Calculated properties

We ran r²SCAN ΔSCF on an oxygen monovacancy complexed with a tungsten dopant on a hafnium site (VO–WHf) in HfZrO<sub>4</sub> in No. 7 (polar orthorhombic phase, Hf and Zr in alternate (001) planes, charge +2, on the O site with 2 Hf at 2.13 to 2.25 Å and 2 Zr at 2.13 to 2.26 Å, atom: W with 6 O at 1.85 to 2.19 Å, part of the defect) (remark: such values missed their lab check, which had only other elements; the ground state's spin is unsure) and found that its core-level W 4f binding-energy shift (relative to W on Hf's site at charge +2) is -1.74 eV, its initial-state part of the W 4f shift (relative to W on Hf's site at charge +2) is -1.50 eV and its final-state (screening) part of the W 4f shift (relative to W on Hf's site at charge +2) is -0.24 eV.